Computed values

A surface Si atom (bonded to H, Si and Ge, and to Cl of the adsorbate; level with the adsorbate-free surface's top heavy atom) beside reacted Cl2 (split into Cl (on Ge) and Cl (on Si)) on Si₀.₅Ge₀.₅(100)-2×1 with 1 ML of H (one on every dimer atom) (coverage 0.82 per nm²) was studied in r2SCAN+rVV10 (remark: one random arrangement of the alloy; other products may be lower), where its d_Si-H equals 1.48 Å, its Si–Si bond length equals 2.34 Å, its d_Si-Ge equals 2.38 Å and its substrate–adsorbate bond distance d(Si–Cl) equals 2.08 Å.
Within r2SCAN+rVV10, a Si atom (in SiH3; bonded to 3 H, and to Si of the surface) of reacted SiH3(NMe2) (split into SiH3 (on Si) and C2H6N (on Si)) on bare Si(100), with buckled dimers (p(2×2)) (coverage 0.85 per nm²) (remark: other products may be lower) is found to have a d_Si-H of 1.49 Å, a Si–Si bond distance to the substrate surface of 2.34 Å and a vertical offset Δz from the highest non-H atom of the pre-adsorption surface of 1.9 Å.
Within r2SCAN+rVV10, a surface Si atom (bonded to H and 3 O; 3.5 Å below the adsorbate-free surface's top heavy atom) beside reacted BH3 (split into BH2 (on O) and H (on Si)) on a-SiO₂ (4.1 OH/nm²) (coverage 0.69 per nm²) (remark: one small patch, and a learned potential made the glass; the surface is metastable, as it has a lower form; other products may be lower) is found to have a d_Si-H of 1.48 Å, a d_min(Si–O) of 1.61 Å and a distance from Si to its farthest bonded O neighbor of 1.62 Å.
A surface Si atom (bonded to H, 3 Co and 3 Si, and to Si of the adsorbate; 0.1 Å below the adsorbate-free surface's top heavy atom) beside reacted Si2H6 (split into SiH3 (on Co) and SiH3 (on Co and Si)) on pristine CoSi₂(111) terminated by a complete Si–Co–Si triple layer (coverage 0.91 per nm²) was studied in r2SCAN+rVV10 (remark: other products may be lower), where its d_Si-H equals 1.65 Å, its d_min(Si–Co) equals 2.25 Å, its distance from Si to its farthest bonded Co neighbor equals 2.29 Å, its shortest Si-Si bond distance equals 2.56 Å, its length of the longest silicon–silicon bond equals 2.61 Å and its length of the Si–Si bond to the adsorbate equals 2.47 Å.
Within r2SCAN+rVV10, a Si atom (in ClH3NSi; bonded to H, N and Cl, and to N of the surface) of the adsorbed product of the step N-SiHCl2* + NH3 → N-SiHCl(NH2)* + HCl (earlier: SiHCl3 binds at N-H and loses Cl as HCl) on NH₂- and NH-covered beta-phase Si₃N₄(0001) (6.0 and 6.0 per nm², respectively) (coverage 0.67 per nm²) (remark: the product may have lower forms) is found to have a d_Si-H of 1.48 Å, a d_Si-N of 1.71 Å, a d_Si-Cl of 2.09 Å, a bond length between adsorbate Si and surface N of 1.68 Å and a vertical offset Δz from the highest non-H atom of the pre-adsorption surface of 1.6 Å.
A Si atom (bonded to H and 3 C) of intact adsorbed SiHMe3 on bare Ru(0001) (coverage 0.99 per nm²) was studied in r2SCAN+rVV10 (remark: at best metastable, as a reacted form is lower), where its d_Si-H equals 1.49 Å, its d_min(Si–C) equals 1.86 Å, its distance from Si to its farthest bonded C neighbor equals 1.89 Å and its vertical offset Δz from the highest non-H atom of the pre-adsorption surface equals 4.0 Å.
A surface Si atom (bonded to H, 4 Ni and Si; 0.1 Å above the adsorbate-free surface's top heavy atom) beside reacted HF (split into F (on Si) and H (on Si)) on bare NiSi(010), in the setting Pnma, whose b is the shortest axis (coverage 0.89 per nm²) was studied in r2SCAN+rVV10 (remark: the thin slab distorts; the surface is metastable, as it has a lower form; other products may be lower), where its d_Si-H equals 1.49 Å, its d_min(Si–Ni) equals 2.27 Å, its distance from Si to its farthest bonded Ni neighbor equals 2.46 Å and its Si–Si bond length equals 2.46 Å.